DFT results

Crystal & System & Functional & Remark & avg. reaction energy, zero to current coverage [eV] \\
\hline
initially bare Cu(100), after adsorbing 1.0 Cl per nm² & reaction Cl(g) → Cl(surface), 1.01 nm² cell & r2SCAN+rVV10 & this method missed its lab check & -3.79 \\
initially bare CoSi2(111), ending in a Si-Co-Si trilayer, after adsorbing 0.9 F per nm² & reaction 1/2 F2(g) → F(surface), 1.10 nm² supercell & r2SCAN+rVV10 & not checked against measurements & -4.08 \\